DFT results

DFT-r2SCAN predicts that Ta6PdAu (Pm-3) has a reflectance (450 nm) of 61 %, a reflectance (550 nm) of 63 %, a reflectance (633 nm) of 62 % and a reflectance (650 nm) of 62 %.

DFT-r2SCAN gives ZrAl<sub>2</sub> (P6<sub>3</sub>/mmc) a reflectance (450 nm) of 55 %, a reflectance (550 nm) of 55 %, a reflectance (633 nm) of 58 % and a reflectance (650 nm) of 58 %.

DFT-r2SCAN predicts that D011 NiAl<sub>3</sub> has a reflectance (450 nm) of 62 %, a reflectance (550 nm) of 58 %, a reflectance (633 nm) of 63 % and a reflectance (650 nm) of 64 %.

DFT-r2SCAN predicts that CePd2Al2 (P4/nmm, #129) has a reflectance (450 nm) of 48 %, a reflectance (550 nm) of 64 %, a reflectance (633 nm) of 66 % and a reflectance (650 nm) of 66 %.

DFT-r2SCAN gives Hf<sub>2</sub>V<sub>3</sub>Pt (R-3m) a reflectance (450 nm) of 54 %, a reflectance (550 nm) of 63 %, a reflectance (633 nm) of 65 % and a reflectance (650 nm) of 65 %.

DFT-r2SCAN gives Fe<sub>2</sub>Rh (P-3m1) a reflectance (450 nm) of 55 %, a reflectance (550 nm) of 54 %, a reflectance (633 nm) of 59 % and a reflectance (650 nm) of 58 %.

DFT-r2SCAN predicts that Ti<sub>2</sub>SiP<sub>3</sub> (P-4m2) has a reflectance (450 nm) of 52 %, a reflectance (550 nm) of 53 %, a reflectance (633 nm) of 50 % and a reflectance (650 nm) of 49 %.

DFT-r2SCAN predicts that YScZn<sub>4</sub> (Immm) has a reflectance (450 nm) of 36 %, a reflectance (550 nm) of 48 %, a reflectance (633 nm) of 60 % and a reflectance (650 nm) of 60 %.

DFT-r2SCAN predicts that NiRh<sub>4</sub>Ga<sub>5</sub> (P4/mmm) has a reflectance (450 nm) of 46 %, a reflectance (550 nm) of 46 %, a reflectance (633 nm) of 46 % and a reflectance (650 nm) of 47 %.

DFT-r2SCAN predicts that Ba<sub>3</sub>Pd<sub>4</sub>Si<sub>4</sub> (Immm) has a reflectance (450 nm) of 34 %, a reflectance (550 nm) of 52 %, a reflectance (633 nm) of 58 % and a reflectance (650 nm) of 58 %.

DFT-r2SCAN predicts that RhPdAuBi (F-43m) has a reflectance (450 nm) of 48 %, a reflectance (550 nm) of 51 %, a reflectance (633 nm) of 56 % and a reflectance (650 nm) of 56 %.

DFT-r2SCAN gives La4RuPt2 (Pbam) a reflectance (450 nm) of 42 %, a reflectance (550 nm) of 48 %, a reflectance (633 nm) of 49 % and a reflectance (650 nm) of 50 %.

DFT-r2SCAN predicts that AgPdO<sub>3</sub> (Cmmm) has a reflectance (450 nm) of 42 %, a reflectance (550 nm) of 42 %, a reflectance (633 nm) of 37 % and a reflectance (650 nm) of 37 %.

DFT-r2SCAN predicts that Ag<sub>2</sub>NiO<sub>2</sub> (C2/m) has a reflectance (450 nm) of 32 %, a reflectance (550 nm) of 35 %, a reflectance (633 nm) of 34 % and a reflectance (650 nm) of 35 %.

DFT-r2SCAN gives Y<sub>2</sub>Pt<sub>3</sub>AgSi<sub>4</sub> (P-4m2) a reflectance (450 nm) of 39 %, a reflectance (550 nm) of 39 %, a reflectance (633 nm) of 49 % and a reflectance (650 nm) of 51 %.

DFT-r2SCAN gives V2CrMn (F-43m) a reflectance (450 nm) of 60 %, a reflectance (550 nm) of 56 %, a reflectance (633 nm) of 54 % and a reflectance (650 nm) of 54 %.

DFT-r2SCAN gives Nb<sub>5</sub>Pt<sub>4</sub>Zn (P4/mmm) a reflectance (450 nm) of 55 %, a reflectance (550 nm) of 60 %, a reflectance (633 nm) of 63 % and a reflectance (650 nm) of 63 %.

DFT-r2SCAN gives V3Ru (Cmcm) a reflectance (450 nm) of 58 %, a reflectance (550 nm) of 61 %, a reflectance (633 nm) of 64 % and a reflectance (650 nm) of 64 %.

DFT-r2SCAN gives Cu<sub>3</sub>Al (Pmmm) a reflectance (450 nm) of 53 %, a reflectance (550 nm) of 61 %, a reflectance (633 nm) of 84 % and a reflectance (650 nm) of 85 %.

DFT-r2SCAN predicts that Hf<sub>5</sub>Fe<sub>3</sub> (P4/mmm) has a reflectance (450 nm) of 47 %, a reflectance (550 nm) of 49 %, a reflectance (633 nm) of 56 % and a reflectance (650 nm) of 56 %.

DFT-r2SCAN predicts that Mg2Ir3Zn6 (C2/m) has a reflectance (450 nm) of 44 %, a reflectance (550 nm) of 44 %, a reflectance (633 nm) of 49 % and a reflectance (650 nm) of 50 %.

DFT-r2SCAN predicts that Sc2GaSi (Amm2) has a reflectance (450 nm) of 43 %, a reflectance (550 nm) of 47 %, a reflectance (633 nm) of 42 % and a reflectance (650 nm) of 42 %.

DFT-r2SCAN gives Ti<sub>2</sub>Ge<sub>3</sub>Si (C222<sub>1</sub>) a reflectance (450 nm) of 54 %, a reflectance (550 nm) of 50 %, a reflectance (633 nm) of 51 % and a reflectance (650 nm) of 51 %.

DFT-r2SCAN gives TiWFe4 (F-43m) a reflectance (450 nm) of 57 %, a reflectance (550 nm) of 61 %, a reflectance (633 nm) of 61 % and a reflectance (650 nm) of 60 %.

DFT-r2SCAN predicts that WCr2 (Fd-3m) has a reflectance (450 nm) of 60 %, a reflectance (550 nm) of 62 %, a reflectance (633 nm) of 60 % and a reflectance (650 nm) of 60 %.

DFT-r2SCAN predicts that Sc<sub>2</sub>ZrIr<sub>3</sub> (P4/mmm) has a reflectance (450 nm) of 39 %, a reflectance (550 nm) of 50 %, a reflectance (633 nm) of 59 % and a reflectance (650 nm) of 61 %.

DFT-r2SCAN gives Ta<sub>2</sub>RhC (R-3m) a reflectance (450 nm) of 45 %, a reflectance (550 nm) of 55 %, a reflectance (633 nm) of 54 % and a reflectance (650 nm) of 54 %.

r2SCAN+rVV10 gives Hf<sub>2</sub>Te<sub>3</sub> (C2/m) a reflectance (450 nm) of 36 %, a reflectance (550 nm) of 37 %, a reflectance (633 nm) of 39 % and a reflectance (650 nm) of 39 %.

DFT-r2SCAN predicts that Zr<sub>2</sub>VZnN (P4/mmm) has a reflectance (450 nm) of 54 %, a reflectance (550 nm) of 53 %, a reflectance (633 nm) of 56 % and a reflectance (650 nm) of 55 %.

DFT-r2SCAN predicts that Rb2Cu2ScS4 (C2/m) has a reflectance (450 nm) of 22 %, a reflectance (550 nm) of 18 %, a reflectance (633 nm) of 17 % and a reflectance (650 nm) of 17 %.

r2SCAN+rVV10 predicts that La<sub>3</sub>YSc<sub>3</sub>Se<sub>8</sub> (R-3m) has a reflectance (450 nm) of 16 %, a reflectance (550 nm) of 9 %, a reflectance (633 nm) of 13 % and a reflectance (650 nm) of 14 %.

DFT-r2SCAN predicts that Y<sub>3</sub>In (P6<sub>3</sub>/mmc) has a reflectance (450 nm) of 42 %, a reflectance (550 nm) of 48 %, a reflectance (633 nm) of 52 % and a reflectance (650 nm) of 52 %.